| formula | space group | case | theory | remark | relaxation volume (charge +1, Fermi level at the valence band top) [Å³] | relaxation volume (charge +1, Fermi level at the conduction band bottom) [Å³] | slope of the formation energy with tensile biaxial strain in the (001) plane (charge +1, Fermi level at the valence band top) [meV/%] | slope of the formation energy with tensile strain under uniaxial stress along [100] (charge +1, Fermi level at the valence band top) [meV/%] |
|---|---|---|---|---|---|---|---|---|
| 4H-SiC | P63mc | silicon-site phosphorus complexed with a vacant carbon site (PSi–VC), lowest-energy configuration for each charge state | r²SCAN | not checked against measurements | -1.7 | -1.3 | 222 | 89 |